| compound | system | method | remark | result |
|---|---|---|---|---|
| a-Al₂O₃ with 7.2 F/nm² | ligand transfer F* + CCl4 → Cl* + CFCl3, which hands Cl to a top Al atom (originally bonded to 2 O and 2 F), 1.11 nm² cell | rev-vdW-DF2//r2SCAN+rVV10 | r2SCAN+rVV10 missed its lab check on barriers; a higher saddle may lie on the way; a lower path may exist; one patch of a glass that a learned potential made; the saddle may be that of another motion; the surface is metastable, as it has a lower form | activation barrier relative to the adsorbed state 1.21 eV; ETS relative to the separated reactants 0.71 eV; reverse reaction barrier with the products still adsorbed 1.00 eV; highest overall barrier between any state and a later state, with the desorption step counted 1.21 eV |
| Si(100)-(2×1), with one Cl on each dimer atom | etch step Cl(g) → Cl (on its neighbour Si), with the surface's C-Si (the named bond) parted (the first reaction of Cl• near the C-Si dimer bond of (*Si)2(*SiCl)CCl; C in place of the reacting Si atom), 1.18 nm² cell | RPBE//r2SCAN+rVV10 | r2SCAN+rVV10 missed its lab check on barriers; another bond may react more easily; semilocal DFT tends to lower or remove radicals' barriers; the etchant has already bound at the start; the saddle may be that of another motion | activation barrier from an intermediate 0.57 eV |
| α-cristobalite SiO2(101) with 4.9 single silanols per nm² | reaction O-WCl4* + N2H4 → O-WCl3(NHNH2)* + HCl (co-reactant's ligand exchange; following O-H* + WCl5 → O-WCl4* + HCl; the grafted W is bonded to one O and one OH of the surface), 1.63 nm² cell | HSE06-D3(BJ)//r2SCAN+rVV10 | r2SCAN+rVV10 missed its lab check on barriers; the saddle may be that of another motion | activation barrier relative to the adsorbed state 1.38 eV; TS energy vs. separated reactants -0.42 eV |
| β-Si₃N₄(0001) (NH₂: 6.0 nm⁻², NH: 6.0 nm⁻²) | etch step (*N)2(*NH)Si(SH) + HF(g) + H2O(g) → (*N)2(*NH)SiF + H2O(g) + H2S(g) (HF replacing SH, with H2O as the proton's relay), 1.50 nm² cell | RPBE//r2SCAN+rVV10 | r2SCAN+rVV10 missed its lab check on barriers; a barrierless path may exist; a higher saddle may lie on the way | activation barrier relative to the adsorbed reactants 2.01 eV |
| 2×1-reconstructed 3C-SiC(001) surface, otherwise fully H-terminated | reaction SiH2Cl2(g) → SiHCl2* + H* (dissociative adsorption) at the two atoms of one dimer (bare Si and bare Si), 1.52 nm² cell | rev-vdW-DF2//r2SCAN+rVV10 | r2SCAN+rVV10 missed its lab check on barriers; a barrierless path may exist | activation barrier relative to the adsorbed state 0.18 eV; TS energy vs. separated reactants -0.27 eV; reverse barrier 2.59 eV; overall kinetic barrier (largest cumulative energy climb between any state and a later one) 0.18 eV |
| (111) surface of germanium with every outermost atom terminated by a single hydrogen atom | etch step (*Ge)GeHCl2 → *GeH + GeCl2(g) (GeCl2 leaving), 1.25 nm² cell | HSE06-D3(BJ)//r2SCAN+rVV10 | r2SCAN+rVV10 missed its lab check on barriers | activation energy 1.73 eV |
| clean α-MoO₃(010) surface | ligand transfer O* + CH3COCl → O-CO(CH3)* + Cl*, which hands Cl to a top Mo atom (originally bonded to 6 O), 1.29 nm² cell | rev-vdW-DF2//r2SCAN+rVV10 | not checked against measurements; the slab may be too thin | activation barrier relative to the adsorbed state 1.25 eV; ETS relative to the separated reactants 0.96 eV; reverse barrier 0.57 eV; overall barrier height, max(Ej − Ei) for state j after state i 1.25 eV |
| otherwise H-covered Si(001)-2×1 | reaction Br* + H* → HBr(g) (recombinative desorption) at facing atoms of two dimer rows (Si-Br and Ge-H), 2.36 nm² cell | rev-vdW-DF2//r2SCAN+rVV10 | r2SCAN+rVV10 missed its lab check on barriers; no saddle was found | activation energy 2.94 eV |